DFT results

formula & space group & system & method & remark & result \\
\hline
vanadium on Mo's site beside O on S's site in free-standing monolayer 2H-MoS2 & - & - & DFT-HSE06 & such sites, shapes and spins missed their lab check & d(V–O) to the nearest neighbour at q = +1 1.95 Å; Bader partial charge on the V atom, cell charge +1 1.57 e; d(O–V) to the nearest neighbour at q = +1 1.95 Å; Bader partial charge on the O atom, cell charge +1 -1.10 e; net spin magnetic moment (q = 0) 1 μ_B; d(V–O) to the nearest neighbour at q = 0 1.93 Å \\
H-terminated Si(100)-(2×1), one H per surface dimer atom & - & (1-ethyl-1,4-cyclohexadiene)(ethylbenzene)ruthenium adsorbed, simulation cell cross-section 1.18 nm² & transition-state theory on r2SCAN+rVV10 & not checked against measurements & log10 of the molecular desorption rate constant in s⁻¹ at 150 °C 11.9 \\
the gas-phase dissociative ionization e⁻ + InCl3(NCMe) → InCl2(NCMe)⁺ + Cl + 2 e⁻ & - & NCMe: acetonitrile & ωB97M-V//ωB97X-D3(BJ) & not checked against measurements & thermochemical threshold at 0 K 10.63 eV \\
MoCl5 adsorbed on Mo(321) precovered with 10.8 H per nm² & - & 1.11 nm² cell & rev-vdW-DF2 & the layer rearranges into a higher form than its reference, and a lower one may exist; it may split as it lands & total net Bader charge summed over the adsorbate atoms -1.45 e; adsorption-induced work function shift Δφ 0.42 eV; wavenumber of the stiffest harmonic adsorbate mode 348 cm-1 \\
a single Rh adatom at an A step (with a square microfacet) of Ru(0001) & - & - & r2SCAN+rVV10 & this method missed its lab check on metal adatoms; the slab's magnetism may be an artefact & E_ads at the step foot (vs. free atom, negative = bound) -6.024 eV \\
ZnO in the P63mc structure containing 8.8×10²⁰ aluminum impurities per cubic centimeter on 2.08% of the zinc lattice positions & - & non-SOC calculation, ordered array of neutral impurities, host at its undoped r2SCAN lattice constants & LAK on r2SCAN geometries & the same calculation in HSE06 missed its lab check & calculated ΔEg on doping (host-like band edges) 0.004 eV \\
the gas-phase dissociative electron attachment e⁻ + MoCl5(OH) → MoCl4(OH) + Cl⁻ & - & - & PBE0-D3(BJ)//ωB97X-D3(BJ) & not checked against measurements & thermochemical threshold at 0 K -2.24 eV \\
gaseous La(NH2)2 & - & name: diamidolanthanum & ωB97M-V//ωB97X-D3(BJ) & not checked against measurements & IE_v 4.89 eV; ionization energy (adiabatic) 4.77 eV; vertical electron affinity (VEA) 0.62 eV; adiabatic electron affinity 0.64 eV; anion vertical detachment energy 0.66 eV \\
amorphous SiO2 surface with an OH density of 4.1 nm⁻² & - & etch step (*O)2SiF(OH) + HF(g) + HF(g) → (*O)2SiF2 + HF(g) + H2O(g) (HF replacing OH, with a second HF as the proton's relay), one Si at the site coordinated before the step to F at 1.59 Å and O at 1.59, 1.61 and 1.63 Å, 1.45 nm² simulation cell & transition-state theory on ωB97M-V//r2SCAN+rVV10 & r2SCAN+rVV10 missed its lab check on barriers; one patch of a glass that a learned potential made; one site of one small amorphous model; the products lie above the transition state; the reference surface relaxed to a lower form; the surface is metastable, as it has a lower form & log10(k/s⁻¹) from the adsorbed state at 25 °C 0.7; log10(k/s⁻¹) from the adsorbed state at 250 °C 5.4; log10(k/s⁻¹) from the adsorbed state at 600 °C 7.9 \\
amorphous InGaZnO4 (cooled at 3 K/ps) & - & In atom (bonded to 5 O at 2.08 to 2.24 Å), defect-free, quenched sample 1 & DFT-r2SCAN & such values missed their lab check, which had only other elements; a learned potential made the glass & ¹¹⁵In NQCC (C_Q) 405 MHz; ηQ 0.24 \\
monoclinic hafnium oxide & P21/c & O-site Br (BrO), oxygen site having 3 hafnium neighbours, mean distance 2.08 Å, excess of spin-up over spin-down worth 0 μB at charge +3 and 1 μB at charge +2 & DD-r2SCAN + one-dimensional multiphonon theory with HSE06 coupling & it has rearranged away from the named sites; a lower electronic state was found; one charge is never the lowest (negative U); the host also self-traps holes; the repulsion is overstated; such values missed their lab check badly, and real capture can be far faster & direct multiphonon-emission cross section for valence-band hole capture at 300 K, q = +2 5.2e-21 cm² \\
diamond-cubic Ge & Fd-3m & P on Ge's site, at the measured lattice, charge +1, Td symmetry, local vibrational mode: the only one, 3-fold degenerate & DFT-PBEsol & - & harmonic vibrational frequency (64-site supercell, single k-point) 329 cm-1 \\
silicon–potassium neutral-atom pair in isolation & - & lowest unrestricted SCF solution located & scalar-relativistic r2SCAN & - & net number of unpaired spins at a separation of 1.6 Å 1; net number of unpaired spins at a separation of 1.8 Å 1; net number of unpaired spins at a separation of 2 Å 1; net number of unpaired spins at a separation of 2.2 Å 3; net number of unpaired spins at a separation of 2.4 Å 3; net number of unpaired spins at a separation of 2.6 Å 3 \\
NH2⁺ + Al(NH2)2 + 2e⁻ fragmentation channel of gas-phase Al(NH2)3 under electron impact & - & - & CCSD(T)//ωB97X-D3(BJ) & not checked against measurements & thermochemical threshold at 0 K 15.73 eV \\
AlMe3 adsorbed on fluorinated anatase TiO2(001), with 4.7 terminal F per nm² & - & not dissociated, surface concentration 0.78E14 cm-2 & RPBE-D3//r2SCAN+rVV10 & not checked against measurements; the real surface's reconstruction is left out; at best metastable, as a reacted form is lower in r2SCAN+rVV10 & adsorption energy referenced to half a gas-phase Al2Me6 dimer -0.66 eV \\
the reaction Al(CH3CH(CH2)CH3)(CH3CH(CH3)O)* → Al(CH3CH(CH3)O)* + CH3CH(CH2)CH3* on Al-terminated γ-TiAl(110) & - & - & RPBE//rev-vdW-DF2 & this method puts whole depositions too far uphill & surface reaction energy ΔE, each adsorbate in its own cell 0.59 eV \\
gaseous GeCl2(OEt)⁺ & - & singlet, cation of: dichloro(ethoxo)germanium & ωB97X-D3(BJ) & - & length of the shortest bond between central Ge and ligand Cl 2.039 Å; center-to-ligand d_max(Ge–Cl) 2.050 Å; R_Ge–O 1.683 Å; Cl–Ge–Cl interatomic angle 120 degrees; minimum bond angle θ(Cl–Ge–O) 118 degrees; max. bond angle Cl-Ge-O 122 degrees \\
clean TiN(100) slab & - & Hf atom (bonded to 4 I, and to N of the surface) of intact adsorbed HfI4, at a coverage of 0.86/nm² & r2SCAN+rVV10 & - & hafnium–iodine bond length 2.83 Å; adsorbate–surface Hf–N bond length 2.05 Å; z coordinate relative to the highest non-hydrogen atom of the slab without adsorbate 2.2 Å \\
gas-phase reaction IrCl4 → IrCl3 + Cl & - & - & a collision-limit estimate on PBE0-D3(BJ) & not checked against measurements; a ground state's spin is unsure & upper-limit estimate of log10(k∞ / s⁻¹) at T = 200 °C -9.0; upper-limit estimate of log10(k∞ / s⁻¹) at T = 300 °C -4.5; upper-limit estimate of log10(k∞ / s⁻¹) at T = 400 °C -1.3 \\
clean RuAl(110) slab & - & adsorbed atomic F, at a coverage of 1.00/nm² & r2SCAN on r2SCAN+rVV10 geometries & - & post-adsorption work function φ 4.90 eV \\
HF + Si(OH)2(OSiH3)2 → H2O + SiF(OH)(OSiH3)2 (in water) & - & undissociated solutes at 1 mol L⁻¹ in pure water, no explicit solvent molecules & LC-ωPBE-D3(BJ)/SMD//B3LYP-D4 & checked against only a few measurements; the continuum hydrates HF too weakly & ΔG at 25 °C -29.9 kJ mol⁻¹ \\
bare W(100) surface & - & one impact of a neutral 25 eV He atom, incident along the normal, on a line that passes 0.70 Å from W at the top and 1.64 Å from W 1.5 Å below the top, slab at 0 K, at the moment of the greatest force on the projectile & PBEsol on r2SCAN geometries & not checked against measurements; one trajectory, not a mean & E_pot − E_pot(slab at rest, projectile at ∞) 14.69 eV \\
one Ni atom on free-standing pristine monolayer 1H-WSe2 & - & - & HSE06+rVV10 on r2SCAN+rVV10 geometries & not checked against measurements & cross-layer diffusion barrier starting at the landing site 1.49 eV \\
gaseous AlH(tBu) & - & name: (tert-butyl)hydridoaluminium & ωB97M-V without VV10//ωB97X-D3(BJ) & - & permanent dipole moment (PDM) 0.69 D \\